PBE+U predicts that orthorhombic VFeBO4 (Pnma, No. 62) has a formation energy of -2.38 eV/atom.

As measured, NaCl (Fm-3m) has a band gap of 8.5 eV (NaCl type). revPBE+SOC gives rock-salt NaCl (Fm-3m) a computed band gap of 5.40 eV.